Crystal; Space group; Case; Method; Remark; Result
ilmenite-type ZnTiO3; R-3; Nb on Ti's site; r2SCAN with HSE06 band edges; -; "E(+/0) - E_VBM 4.13 eV; E_CBM - E(+/0) 0.64 eV; E(0/−) - E_VBM 4.25 eV; E_CBM - E(0/−) 0.52 eV"
Cu2WO4; P-1, #2; Nb-on-W substitution, 2i position, fractional coordinates 0.35, 0.64, 0.77; r2SCAN with HSE06 band edges; further charges may be stable; "E(0/−) - E_VBM 0.59 eV; E_CBM - E(0/−) 1.75 eV"
amorphous Si3N4; -; Os-on-Si substitution, average over sites; r²SCAN; "the same calculation in HSE06 failed its lab check in oxides; a learned potential made the glass"; "E(2+/+) - E_VBM -0.54 eV; E(+/0) - E_VBM 0.55 eV; E(0/−) - E_VBM 1.63 eV; E(−/2−) - E_VBM 2.29 eV; E(0/2−) - E_VBM 1.96 eV"
B-tantalum pentoxide; -; vanadium-on-Ta substitution; HSE; -; "E(−/2−) - E_VBM 3.16 eV; E_CBM - E(−/2−) 1.54 eV"
wurtzite zinc oxide; P63mc, #186; Cr-on-Zn substitution; HSE; further charges may be stable; "E(2+/+) - E_VBM 1.48 eV; E_CBM - E(2+/+) 1.05 eV"
Ruddlesden-Popper strontium orthotitanate; I4/mmm, #139; Ti vacancy; r2SCAN with HSE06 band edges; -; E(+/0) - E_VBM 1.10 eV
Tb2Ti2O5S2; I4/mmm; F on S's site; r2SCAN with HSE06 band edges; "further charges may be stable; 4f levels left out"; E(+/0) - E_VBM 1.89 eV
Pb3SnTe4; P4/mmm, #123; Te vacancy, 1d site at (0.5, 0.5, 0.5); HSE; further charges may be stable; "E(2+/0) - E_VBM 0.34 eV; E_CBM - E(2+/0) 0.31 eV"
CuInTe2; I-42d; interstitial In; HSE; -; "E(3+/+) - E_VBM 0.22 eV; E_CBM - E(3+/+) 0.81 eV; E(+/0) - E_VBM 1.02 eV; E_CBM - E(+/0) 0.00 eV"
β-gallium oxide; C2/m, #12; complex of an O vacancy and an O vacancy; HSE; v_O–v_O(+4) is lower with its parts further apart; "E(4+/2+) - E_VBM 1.97 eV; E_CBM - E(4+/2+) 2.23 eV"
rhombohedral perovskite lanthanum aluminate; -; Sr-on-La substitution; PBE0; -; "E(+/0) - E_VBM 0.47 eV; E(0/−) - E_VBM 0.58 eV"
Ge2SeS; Pmc21; Ga on Ge's site, site 2b at 0.5 0.36 0.25; DD-RSH-CAM; -; "E(+/0) - E_VBM 0.49 eV; E_CBM - E(+/0) 1.02 eV; E(0/−) - E_VBM 0.56 eV; E_CBM - E(0/−) 0.95 eV"
Ag2BeGeSe4; I-4, #82; Sb-on-Ge substitution; HSE; -; "E(+/0) - E_VBM 1.04 eV; E_CBM - E(+/0) 0.65 eV; E(0/−) - E_VBM 1.36 eV; E_CBM - E(0/−) 0.34 eV"
half-Heusler TbPtSb; -; N-on-Sb substitution; HSE; "further charges may be stable; 4f levels left out"; "E(0/−) - E_VBM 0.19 eV; E_CBM - E(0/−) 0.62 eV"
Bi2Ge2Se5; P-3m1, #164; Bi vacancy; HSE; "further charges may be stable; By its imaginary polar vibration the perfect crystal would distort at 0 K, and these numbers are for the undistorted form"; "E(+/3−) - E_VBM 0.06 eV; E_CBM - E(+/3−) 0.73 eV"
Li2Ti6O13; C2/m; Li on Ti's site, site 4i at 0.23 0 0.77; r2SCAN with HSE06 band edges; -; "E(3+/2+) - E_VBM 1.00 eV; E_CBM - E(3+/2+) 3.63 eV"
chalcopyrite BeSnAs2; -; Sn self-interstitial; HSE; further charges may be stable; "E(3+/2+) - E_VBM 0.27 eV; E_CBM - E(3+/2+) 1.07 eV; E(2+/0) - E_VBM 0.45 eV; E_CBM - E(2+/0) 0.89 eV"
ordered BeSn0.5Si0.5As2; I-4, #82; P-on-Si substitution; HSE; -; "E(+/0) - E_VBM 1.04 eV; E_CBM - E(+/0) 0.28 eV"
HfZr3O8; P1; Nb on Zr's site, site 1a at 0.53 1.0 0.5; r2SCAN with HSE06 band edges; -; "E(+/0) - E_VBM 3.96 eV; E_CBM - E(+/0) 1.58 eV; E_CBM - E(0/−) 1.15 eV"
C16H17N3O4; P-1, #2; H vacancy, 2i position, fractional coordinates 0.19, 0.44, 0.7; DD-RSH-CAM; -; "E(+/0) - E_VBM 1.50 eV; E_CBM - E(+/0) 2.40 eV"
celestine (strontium sulfate); -; Ba-on-Sr substitution; r2SCAN with HSE06 band edges; -; "E(0/2−) - E_VBM 6.31 eV; E_CBM - E(0/2−) 1.78 eV"
ordered CuIn0.5Ga0.5TeSe; C2, #5; F-on-Te substitution; HSE; -; "E(+/−) - E_VBM 0.44 eV; E_CBM - E(+/−) 0.53 eV"
CuAu-I-type GaSb0.5As0.5; -; O-on-As substitution; HSE; further charges may be stable; "E(+/−) - E_VBM 0.30 eV; E_CBM - E(+/−) 0.36 eV"
Ca2Hf7O16; R-3, #148; Nb-on-Hf substitution, Wyckoff site 3a, x = 0, y = 0, z = 0; r2SCAN with HSE06 band edges; further charges may be stable; "E(+/0) - E_VBM 4.25 eV; E_CBM - E(+/0) 1.72 eV; E(0/3−) - E_VBM 4.91 eV; E_CBM - E(0/3−) 1.07 eV"